First-principles data

Q: What does r2SCAN give for K$_4$PbO$_3$ (P$\bar{1}$)?
A: The total magnetic moment per atom is 0.0 μB/atom.

Task: estimate the r2SCAN+D4 result for Ra$_2$P$_2$PoS$_5$ (P1).
Answer: total magnetic moment per atom 0.0 μB/atom